Compound & Symmetry & Functional & Remark & Result \\
\hline
CuCoF4 & #140 & r2SCAN+U & - & conduction-band effective mass parallel to the ab plane 11 m₀; electron effective mass along c 2.6 m₀ \\
Hf2Al3 & #83 & r²SCAN & metallic, and in good metals electrons carry most of the heat & K/G 1.39; longitudinal wave velocity 5.26 km/s; transverse sound velocity 3.19 km/s; average acoustic velocity 3.52 km/s; Debye characteristic temperature 400 K; κL,min 0.94 W m-1 K-1 \\
PdPtAuSn & #119 & r²SCAN & - & reflectivity (450 nm) 49 %; reflectivity (550 nm) 49 %; reflectivity (633 nm) 49 %; reflectivity (650 nm) 50 % \\
ScZr2Ir4Zn & #166 & r²SCAN & - & avg. Bader vol. (Sc) 9.2 Å^3; avg. Bader vol. (Zr) 11.9 Å^3; avg. Bader vol. (Ir) 21.9 Å^3; avg. Bader vol. (Zn) 11.7 Å^3 \\
Cs3Na3MnCl8 & #166 & r2SCAN+U+rVV10 shifted to the HSE06 gap & - & ordinary index no at 589 nm (E ⊥ c) 1.63; c-axis refractive index at 589 nm 1.65 \\
Tb2Ni2Sn & #127 & r²SCAN & - & reflectivity (450 nm) 55 %; reflectivity (550 nm) 52 %; reflectivity (633 nm) 57 %; reflectivity (650 nm) 57 % \\
C6H11N2O4P & #20 & r2SCAN+rVV10 & - & electron effective mass along a 4.6 m₀; effective mass of electrons along the crystallographic b axis 5.2 m₀; electron effective mass along c 8.7 m₀ \\
Pd6In2P & #189 & r²SCAN & - & average volume per atom 16.0 Å3/atom \\
TlHg3F7 & C2/m & r²SCAN & - & energy offset between the first and second valence bands 0.37 eV \\
MnPd6Cu5 & Cmmm & r²SCAN & - & bulk modulus B0 167 GPa \\
Y5RhTe4 & #139 & r2SCAN+rVV10 & - & density of states at the Fermi level 0.47 per eV per atom \\
CrCo3Ni & #2 & r²SCAN & - & average volume per atom 11.0 Å3/atom \\
Ni14IrGe & #38 & r²SCAN & - & average volume per atom 11.0 Å3/atom \\
Eu3ReO6 & #14 & r²SCAN & - & average volume per atom 14.0 Å3/atom \\
HgIn2TeS3 & #1 & r2SCAN+rVV10 & - & In–S nearest-neighbor distance 2.47 angstrom; Hg–S nearest-neighbor distance 2.56 angstrom; Hg–Te nearest-neighbor distance 2.76 angstrom \\
Y6Sb3TeSe2 & C2/m & r2SCAN+rVV10 & - & orbital-resolved DOS at EF for Y 4d (eV⁻¹ per Y atom) 0.59; orbital-resolved DOS at EF for Sb 5s (eV⁻¹ per Sb atom) 0.004; orbital-resolved DOS at EF for Sb 5p (eV⁻¹ per Sb atom) 0.097; orbital-resolved DOS at EF for Te 5s (eV⁻¹ per Te atom) 0.007; orbital-resolved DOS at EF for Te 5p (eV⁻¹ per Te atom) 0.082; orbital-resolved DOS at EF for Se 4p (eV⁻¹ per Se atom) 0.058 \\
RaFeRuO6 & P312 & r2SCAN+U & - & Ru quadrupolar coupling constant CQ (absolute value) 44.4 MHz; highest NQR transition frequency for Ru 13.3 MHz; EFG Vzz (O) -6.46 ×10²¹ V/m²; asymmetry parameter η of the O EFG tensor 0.88; O quadrupolar coupling constant CQ (absolute value) 4.00 MHz; highest NQR transition frequency for O 1.08 MHz \\
Ba2Eu2Cu2Ti2O11 & #123 & r2SCAN+U & - & density of states at the Fermi level 0.31 per eV per atom \\
Tl2Co3ScF12 & C2/m & r2SCAN+U & - & density of states at the Fermi level 0.47 per eV per atom \\
silver bismuthate & #12 & r²SCAN & - & 400–700 nm absorption cross section per volume of a sphere in water in the small-particle limit 14 μm²/μm³; 700–1350 nm absorption cross section per volume of a sphere in water in the small-particle limit 5.2 μm²/μm³ \\
RbCe2CuTe4 & #63 & r2SCAN+rVV10 & - & EFG Vzz (Rb) 1.06 ×10²¹ V/m²; asymmetry parameter η of the Rb EFG tensor 0.42; Rb quadrupolar coupling constant CQ (absolute value) 3.43 MHz; highest NQR transition frequency for Rb 1.77 MHz; EFG Vzz (Cu) -1.87 ×10²¹ V/m²; asymmetry parameter η of the Cu EFG tensor 0.85 \\
MnGe2Br6 & #12 & r2SCAN+U+rVV10 & - & effective mass of electrons along the crystallographic b axis 0.30 m₀; electron mass 21° off the [101] direction 0.43 m₀; electron mass 4° off the [10−1] direction 2.4 m₀ \\
MgAu4Zn2Al & R-3m & r²SCAN & - & avg. Bader vol. (Mg) 5.5 Å^3; avg. Bader vol. (Au) 23.2 Å^3; avg. Bader vol. (Zn) 12.1 Å^3; avg. Bader vol. (Al) 6.6 Å^3 \\
Mg13Al14 & #229 & r²SCAN & - & E_form 0.09 eV atom⁻¹ \\